Computed values

Crystal & Symmetry & System & Theory & Result \\
\hline
InGaAlP3 & P3m1, #156 & - & revTPSS & direction-averaged hole mass mh (harmonic mean) 0.265 m_0 \\
VWSi4 & Cmmm, #65 & -0.5% uniaxial strain along [100] & r2SCAN & density of states within about 0.2 eV of the Fermi energy 0.303 states/eV per atom; energy relative to the unstrained structure 0.470 meV/atom; uniaxial stress (+ tensile, − compressive) -2.250 GPa \\
PtNiAl2 & Pmn21, #31 & -3% biaxial strain in the (100) plane & SevenNet-0 (machine-learned potential) & V/N 13.6 A^3/atom \\
Li2CdSn & P-6m2, #187 & - & SCAN & formation energy per atom 0.01 eV per atom \\